a proton bound to O at the 180° domain wall on (100) in polar orthorhombic (Pca21) Hf0.5Zr0.5O2, with the tetragonal pattern kept and the polar layers in register, cations ordered in planes that alternate along c, charge +1, defect at (0.25, 0.75, 0.25) of the non-polar parent's cell, 3-fold O site, one defect per 51 Å² of wall; r2SCAN+rVV10 (remark: not checked against measurements; the fixed cell favours places midway through a step; uncorrected for its images' field, which can attract the wall); defect–wall interaction energy, with attraction counted as positive: 0.065 eV
gas-phase dissociative electron attachment e⁻ + P(vinyl)2 → P(vinyl) + C2H3⁻; B2GP-PLYP-D3(BJ)//ωB97X-D3(BJ) (remark: not checked against measurements); 0 K thermochemical limit for the reaction: 2.58 eV
gaseous (cyclopentadienyl)tris(dimethylamido)hafnium (HfCp(NMe2)3), C atom (bonded to H, 2 C and Hf; one of 5 alike), isolated molecule; HSE06 ΔSCF on r2SCAN+rVV10 geometries (remark: its lab check passed, but lacked some of these elements); C 1s binding energy (referenced to the vacuum level, calibrated to one measured line): 290.04 eV; E$_B$(C 1s) − E$_B$(C 1s of C bonded to 4 H in gas-phase CH$_4$): -0.80 eV
amorphous In-Ga-Zn oxide (In:Ga:Zn = 1:3:2), O atom (neighbours Ga at 1.90 Å (which has 4 O), Ga at 2.04 Å (5 O), Zn at 2.05 Å (4 O); 2.38 Å from the defect) at an O vacancy (charge +2; the missing O was bonded to 2 In, 1 Ga and 1 Zn; nearest metals In at 2.1 Å, Ga at 2.2 Å, Zn at 2.5 Å, Zn at 3.6 Å and In at 3.6 Å); r2SCAN with a full core hole (remark: such values missed their lab check; a learned potential made the glass); O K-edge XAS onset shift vs. the same atom in the defect-free structure: -0.15 eV; shift of the intensity-weighted mean energy of the O K-edge absorption vs. the same atom with the defect absent: -0.66 eV
the reaction Al(C2H5)3F* + TiF3* → Al(C2H5)2F* + Ti(C2H5)F3* on Al-terminated γ-TiAl(110); RPBE//rev-vdW-DF2 (remark: this method puts whole depositions too far uphill; may include the slab's own magnetism); energy of reaction with all species adsorbed separately: -0.59 eV
surface site with coordination number 5 on α-AlF$_3$(01-12), reaction Al(CH3CN)* + 3 F* → Al vacancy + AlF3(CH3CN)(g) at a top Al atom (originally bonded to 5 F), 1.92 nm² cell; HSE06-D3(BJ)//r2SCAN+rVV10 (remark: not checked against measurements); desorption energy of the volatile etch product: 5.67 eV
Ru(Me-amd)2 adsorbed on Ru/Si-terminated CsCl-type RuSi(110), Me-amd: N,N'-dimethylacetamidinate; RPBE//rev-vdW-DF2 (remark: the same calculation in rev-vdW-DF2 missed its lab check); formation energy referenced to solid Ru and gas-phase CH$_4$, NH$_3$ and H$_2$: 11.64 eV
reduced-density amorphous InGaZnO$_4$ (ρ = 5.24 g cm⁻³), O atom (bonded to 1 In and 2 Ga at 1.84 to 2.09 Å), defect-free, quenched sample 4; LAK on r2SCAN geometries (remark: such values missed their lab check; a learned potential made the glass); ¹⁷O C_Q: 4.77 MHz
Co on Ni(110) in pseudomorphic registry; r2SCAN+rVV10 (remark: this method missed its lab check on wetting; the program warned about an electronic state); E$_b$(1 ML) = (E$_{slab}$ + N E$_{atom}$ − E$_{ML}$/slab)/N: 4.90 eV; ΔE$_{bury}$ per atom (first ML beneath one substrate layer): -0.05 eV
Cu (Fm-3m, cubic), intrinsic stacking fault on (111), in a short supercell; DFT-r2SCAN (remark: rough); normal displacement across the fault (positive for expansion): 0.02 Å
beta-Si$_3$N$_4$, carbon on the nitrogen site (C$_\text{N}$), on the 2c site with 3 Si neighbours at a mean 1.73 Å; r2SCAN with HSE06 band edges (remark: such peaks were too low in GaN; this method missed its lab check on levels); free-to-bound emission peak (radiative electron capture, initial q = 0): 2.31 eV
α-quartz SiO$_2$ (P3$_2$21, trigonal), arsenic on the silicon site next to aluminum on the silicon site (As$_\text{Si}$–Al$_\text{Si}$), charge 0, atom: As with 4 O at 1.64 to 1.70 Å, part of the defect; HSE06 ΔSCF on r2SCAN geometries (remark: such values missed their lab check); As 3d BE shift referenced to the arsenic-on-silicon defect with charge +1: -1.27 eV
amorphous In-Zn oxide (In:Zn = 1:1), O vacancy (charge +1; the missing O was bonded to 2 In and 2 Zn; nearest metals Zn at 1.9 Å, In at 2.0 Å, In at 2.1 Å, Zn at 2.3 Å and Zn at 3.1 Å); DFT-r2SCAN (remark: not checked against measurements; a learned potential made the glass; it may ionize in a larger cell; this form is never the stable one in HSE06); second-moment width √M$_2$ of the full In, Ga and H ESR hyperfine envelope: 123.0 mT; rms EPR linewidth ΔB$_{rms}$ (whole pattern, In, Ga and H hyperfine structure, top-contributing nucleus left out): 45.5 mT; spin delocalization (participation ratio, fraction of the ~160-atom cell): 0.110
bare TiN(100), ordered monolayer of the phosphonic acid C12H27O3P (R-PO(OH)2 → RPO3H* + ½ H2, R = dodecyl), 3.74 molecules per nm², 1 per cell; r2SCAN+rVV10 on rev-vdW-DF2 geometries (remark: not checked against measurements); energy of reaction per attached molecule starting from the unfunctionalised substrate and the gas (negative if downhill): -4.32 eV; substrate work function before coating: 2.80 eV
non-crystalline In–Ga–Zn oxide with [In]:[Ga]:[Zn] = 4:2:3, O atom (bonded to 1 In and 2 Zn at 1.86 to 2.06 Å), defect-free, quenched sample 3; r2SCAN with semicore states (remark: such values missed their lab check; a learned potential made the glass; the sign means little, as η is near 1); ¹⁷O C_Q: -3.50 MHz
the aqueous cleavage of the Ga-P bond of Ga(OH)2(H2O)-PH2 (a cluster model of GaP) by HF, 1 further explicit water, etchant at 1 mol/L, a path on which the metal first binds the new group; PBE0-D3(BJ)/SMD//B3LYP-D4 (remark: this method missed its lab check; the change with temperature is unreliable; the metal has fewer neighbors than in many solids, so may react far more easily than its film; the metal may hold too few waters; ωB97M-V's barriers on metals are below measured ones); decadic logarithm of the Eyring–Polanyi rate per bond in s⁻¹ at 80 °C with etchant at 1 mol dm⁻³: 4.2